First-principles data

3C-CSi (F4̄3m), Li(Si), defect charge -1, spin magnetic moment 2 μB | PBEsol (remark: rough, as its electronic state depends on the k-points) | shortest Li–C interatomic distance: 1.99 angstrom | Li–C distance to the 2nd nearest C atom: 2.00 angstrom | distance from Li to each of its 3rd to 4th closest C neighbors: 2.12 angstrom